First-principles data

ordered Ta₀.₅Nb₀.₅B₂ (space group P6/mmm, no. 191), 1 + 1 superlattice / HSE06 (remark: doubtful) / c12 133.4 GPa